First-principles data

When trigonal Rh2Sr9Na3 in P-3m1 is calculated with r2SCAN, the formation energy is -0.1 eV per atom.
When AgZn2InTe4 in I-42m is calculated with r2SCAN, the ρ is 5.74 g/cm^3, the energy relative to competing phases is 11 meV atom⁻¹ and the cohesive energy is 2.62 eV per atom.
We ran r2SCAN, without spin-orbit coupling, over all directions on orthorhombic GaZnAgTe3 in C2221 and found that its effective mass of electrons is 0.10 mₑ.
We ran r2SCAN on Ti2VTe4 in C2/m and found that its net magnetic moment μ is 0.1 μB per atom.
We ran HSE06 on rhombohedral InSe and found that its calculated minimum direct band gap is 1.15 eV. Experiment gives it a smallest direct gap of 1.35 eV (rhombohedral).
When a cubic spinel In2ZnO4(100) slab is calculated with band alignment (HSE06, as a correction to r2SCAN), the conduction-band discontinuity ΔE_C with respect to GaN (HSE06 hybrid functional) is -0.82 eV, the HSE06 VBO for holes coming from GaN is 0.57 eV and the limiting energy barrier from GaN at the lowest-energy facet with the HSE06 hybrid functional is -0.82 eV.
When a neutral vacant Se site (VSe) in orthorhombic ScCuBaSe3 in Cmcm is calculated with r2SCAN+rVV10, the change in total supercell magnetisation on introducing a vacancy is 0.00 Bohr magnetons.
When triclinic SnZr15O32 in P1 is calculated with r2SCAN0, the ρ is 6.24 g/cm^3 and the energy relative to competing phases is 24 meV atom⁻¹.
When monoclinic In15Cd8CuBr32 in Cm is calculated with HSEsol, the formation energy is -0.8 eV per atom.
We ran r2SCAN on triclinic Al7MnBe8Si8N24 in P1 and found that its bulk elastic modulus is 209 GPa.
When Mn3Ga2O8 in C2/m is calculated with r2SCAN+U, the modulus of rigidity (G) is 65 GPa and the E-modulus is 165 GPa.
We ran r2SCAN on orthorhombic GaRhEr in Pnma and found that its mean atomic volume is 18 Å3/atom.
We ran r2SCAN on IrWO6 in P21/c and found that its calculated E_gap is 0.0 eV.
We ran r2SCAN on tetragonal SnZn2O4 in P4322 and found that its mean atomic volume is 12 Å3/atom.
When monoclinic Al8PdCd15Ag8O32 in C2 is calculated with r2SCAN (remark: the magnetic order is undecided), the net magnetic moment μ is 0.0 μB per atom.
We ran PBEsol on a monoclinic Zr3GaTe3(001) slab in P21/m and found that its WF is 4.6 eV.
When CdGeN2 in Pna21 is calculated with r2SCAN, the splitting between the lowest and next conduction bands at the conduction band minimum is 3.03 eV, the smallest separation ΔE_min to the next band for near-edge hole states is 0.00 eV, the smallest principal effective mass of holes is 0.82 mₑ, the effective hole mass m_h* along the direction of largest mass is 3.78 mₑ, the energy separation between the VBM and the opposite-spin valence band edge is 0.00 eV and the vertical energy spacing from the valence band edge to the next band below is 0.00 eV.
When Zn2TeS in Pna21 is calculated with r2SCAN+rVV10, the net magnetic moment μ is 0.0 μB per atom.
When rhombohedral SnEr2I2 in R-3m is calculated with HSE06 (remark: 4f levels left out), the calculated E_gap is 0.3 eV.
When the (001) surface of La3Rh4P4 in Immm is calculated with r2SCAN, the WF is 2.1 eV.
When Co at the Ga position (CoGa) in orthorhombic Ga2Ca2O5 in Ima2 is calculated with the study of a defect (r2SCAN, against HSE06's band edges), the defect formation enthalpy at mid-gap E_F under the growth conditions most favourable to the defect is 0.26 eV and the mid-gap defect formation energy minimised over sites and allowed chemical potentials is 0.26 eV.
We ran r2SCAN on an orthorhombic Rh14Ba5B10(012) slab in Fmmm and found that its E_surf is 1.1 J m⁻².
We ran r2SCAN on orthorhombic AuCaGe in Pnma and found that its formation energy is -0.8 eV per atom.
We ran r2SCAN, from the Fermi surface on tetragonal Al2CuMn in P4/mmm and found that its average plasma frequency is 4.63 eV.